Simulation summary

r²SCAN+rVV10 run on W3Te4 (11-23) surface (R-3) finished: surface energy = 0.57 J/m²
r²SCAN+rVV10 run on Ga3AsSe3 (20-1) surface (Cm) (remark: may be polar) finished: surface energy = 0.63 J/m²
r²SCAN run on Y7Ga16Sb (20-1) surface (Cm) finished: surface energy = 0.92 J/m²
r²SCAN+rVV10 run on SnNbS2 (P63/mmc), (0001) surface finished: surface energy = 0.60 J/m²
r²SCAN+rVV10 run on Na2NbSe2 (0001) surface (R3m) finished: surface energy = 0.49 J/m²
r²SCAN+rVV10 run on Ir2Te3Se3 (102) surface (P2_1) finished: surface energy = 0.71 J/m²
r²SCAN run on BeB4ON4 (10-11) surface (R3m) (remark: may be polar) finished: surface energy = 2.55 J/m²
r²SCAN run on Cd15Zn16GaPTe31 (111) surface (Cm) finished: surface energy = 0.28 J/m²